Pt₂SnSe₆ [P-31m, No. 162] by rev-vdW-DF2 => volume 23.9 Å3/atom
SnSi₄C [P3m1, No. 156], point defect O_C, sublattice concentration 1/4 by r2SCAN meta-GGA => unit-cell edge length a 3.788 Å, lattice constant c 9.211 Å, d_avg (doped site to nearest atom) 1.707 Å, relative change in volume per atom 1.235 %
Sn₃TaS₈ [P-3m1, No. 164], point defect As_S (site 4 of 4), sublattice concentration 1/24 by optB88-vdW (remark: doubtful: it includes the strain energy of another functional's geometry) => ΔE_sub 1.98 eV
(010)-oriented AlCu₄WTi₂ surface [P2₁/m, No. 11], 8.4 Å thick film by r2SCAN meta-GGA => surface energy 2.11 J m-2
SnGaMg₅ [P4/mmm, No. 123], point defect Zn_Ga, sublattice concentration 1/8 by vdW-DF2 (remark: doubtful) => mean density of states in a window of roughly ±0.4 eV centred on EF 0.287 states/eV per atom
YIr2GaSi [P4/nmm], (100) surface, 10.2 Å film by HSE12s => calculated Eg 0.00 eV
Ti5Mo3N4 [Pmm2] by HSE06 hybrid DFT => mean density of states in a window of roughly ±0.4 eV centred on EF 0.442 states/eV per atom
(010)-oriented NbW₂TiO₈ surface [Cmm2, No. 35], 10.3 Å thick film by GGA-PBEsol => surface energy 1.27 J m-2
beta-Ge3N4 [P63/m], Ta substituting for Ge, 1 in 12 by GGA-PBEsol (remark: doubtful: the moment doesn't fit the electron count, so bands are partly filled on this k-mesh) => net spin magnetic moment per cell 0.600 μB, maximum atom-resolved spin moment 0.149 μB
Ge2Si5C5 [P3m1] by r2SCAN+SOC => mean density of states in a window of roughly ±0.4 eV centred on EF 0.099 states/eV per atom
NbCoSr₂O₆ [Fm-3m, No. 225], point defect La_Sr, sublattice concentration 1/8 by mTASK (remark: doubtful: the cells may be in different spin or electronic states, so their differences needn't come from the stated change) => net spin magnetic moment per cell 15 μB
Mn₂VAs [Fm-3m, No. 225] by HSE06 hybrid DFT (remark: doubtful: it includes the strain energy of another functional's geometry) => ΔEf 0.41 eV/atom